MnFeSi [P63/mmc] by MACE-MPA-0 (machine-learned potential) => atomic volume 11.3 Å3/atom
monoclinic TaNbO$_5$ [Pm], +1.6% isotropic strain within the (001) plane by PBEsol => atomic volume 14.1 Å3/atom
tetragonal La$_2$RuAlO$_6$ [P4/mmm], at 4.5 GPa by PBEsol => atomic volume 11.2 Å3/atom
cubic Li$_3$NbS$_4$ [P-43m] by MACE-MPA-0 (machine-learned potential) => atomic volume 29.1 Å3/atom